{"formula": "gaseous Si(OMe)3", "case": "name: trimethoxosilicon", "xc": "ωB97M-V without VV10//ωB97X-D3(BJ)", "dipole moment [D]": 0.43}
{"formula": "F⁻ coordination to aqueous [TiF(H₂O)₅]²⁺ forming [TiF₂(H₂O)₄]⁺ and releasing H₂O", "xc": "LC-ωPBE-D3(BJ)/SMD//B3LYP-D4 with no outer waters", "remark": "the same calculation in ωB97M-V/SMD missed its lab check; the method's mean absolute error on like measurements is 8.8 log units", "log10 of the binding constant at 25 °C": 21.4}
{"formula": "a-SiO₂ (4.1 OH/nm²)", "case": "inhibitor layer of pinacolborane (bound by HBpin + H* → BC6H12O2* + H2), 1.45 nm² cell", "xc": "HSE06-D3(BJ)//r2SCAN+rVV10", "remark": "r2SCAN+rVV10 missed its lab check on layers' densities and losses; one patch of a glass that a learned potential made; sensitive to the site; the slab has a lower form; this layer may not form", "reaction energy per added molecule (from 0 to 0.7 per nm²) [eV]": -1.77, "reaction energy per added molecule (from 0.7 to 1.4 per nm²) [eV]": -1.16, "reaction energy per added molecule (from 1.4 to 2.1 per nm²) [eV]": -1.29, "reaction energy per added molecule (from 2.1 to 2.8 per nm²) [eV]": -0.90, "reaction energy per added molecule (from 2.8 to 3.4 per nm²) [eV]": -0.06}
{"formula": "*AlF₂I → *AlFI + *F on the Al/Rh-terminated RhAl(110) facet", "xc": "rev-vdW-DF2", "remark": "this method puts whole depositions too far uphill; a pose with a barely broken bond is lower", "reaction energy (each species adsorbed separately) [eV]": 0.38}
{"formula": "wurtzite AlN", "sg": "P6₃mc, No. 186", "case": "B dopant on an Al site, neutral, 1e20 defects/cm³, averaged over directions", "xc": "PBEsol (partly with r2SCAN force constants) + T-matrix and Boltzmann transport", "remark": "the same calculation in r2SCAN missed its lab check", "lattice thermal conductivity at 300 K (with only the defect's mass change) [W/(m K)]": 269, "lattice thermal conductivity at 300 K (with only the defect's force-constant change) [W/(m K)]": 243}
{"formula": "Ir", "sg": "Fm3̄m, No. 225", "case": "randomly placed interstitial H atoms, 12.0 per 100 lattice sites", "xc": "r2SCAN on PBEsol geometries", "density of states at the Fermi level [states/(eV atom)]": 0.79}
{"formula": "Ru", "sg": "P63/mmc", "case": "Pd on Ru's site at the top of the slip by 1/3[1-100] on (0001)", "xc": "r2SCAN", "Bader charge of Pd (on the site nearest the fault plane) [e]": -0.29, "distance from Pd to its nearest atom (on the site nearest the fault plane) [Å]": 2.667, "Bader charge of Pd (far from the fault) [e]": -0.28, "distance from Pd to its nearest atom (far from the fault) [Å]": 2.675, "relaxation volume (far from the fault) [Å³]": 1.1}
{"formula": "gas-phase reaction SBr2 → SBr + Br", "xc": "ωB97M-V//PBE0-D3(BJ)", "remark": "not checked against measurements", "bond dissociation enthalpy at 298 K [kJ/mol]": 196.9, "Gibbs energy of reaction at 298 K and 1 bar [kJ/mol]": 162, "Gibbs energy of reaction at 500 K and 1 bar [kJ/mol]": 138, "Gibbs energy of reaction at 700 K and 1 bar [kJ/mol]": 114}
{"formula": "wurtzite GaN", "sg": "P63mc", "case": "Mg on Ga's site next to a vacancy of N, charge 0, atom: N with 3 Ga at 1.91 to 1.93 Å and 1 Mg at 2.00 Å, 2.0 Å from the defect", "xc": "HSE06 ΔSCF on r2SCAN geometries", "remark": "such values missed their lab check", "core-level N 1s binding-energy shift (relative to the perfect crystal) [eV]": -0.62}
{"formula": "amorphous InGaZnO4 (cooled at 3 K/ps)", "case": "In atom (bonded to 6 O; 3.19 Å from the defect) at interstitial H (charge -1; as H on metal; nearest metals Ga at 1.6 Å, Zn at 1.8 Å, Zn at 2.5 Å, Ga at 2.6 Å and Zn at 2.7 Å)", "xc": "r2SCAN", "remark": "not checked against measurements; a learned potential made the glass; usually not the lowest form at this charge; without the cell's charged background, about 0.2 eV higher per unit of positive charge; with the core hole its sign may differ", "initial-state In 1s binding-energy shift (relative to its element's mean in the defect-free film) [eV]": -0.21, "initial-state In 1s binding-energy shift (relative to the same atom without the defect) [eV]": -0.02}
{"formula": "wurtzite GaN alloyed with Zn and Ti at 12.5% and 12.5% of the cation sites, respectively", "case": "stress-free, one quasi-random Ga36Zn6Ti6N48 cell", "xc": "HSE06", "remark": "not checked against measurements", "static permittivity perpendicular to c (at fixed strain)": 10.61, "static permittivity along c (at fixed strain)": 12.54}
{"formula": "gas-phase dissociation LaMe⁺ → La⁺ + CH3", "xc": "ωB97M-V//ωB97X-D3(BJ)", "remark": "not checked against measurements; an atom's spin-orbit lowering may be too small", "dissociation energy at 0 K [eV]": 2.81}